DFT results

compound	space group	method	r2SCAN mean spin splitting at E_F [meV]
Ca2PtInGaAs3	P-6m2	r2SCAN with spin-orbit coupling	24
In2BiAs2	P-6m2	r2SCAN with spin-orbit coupling	267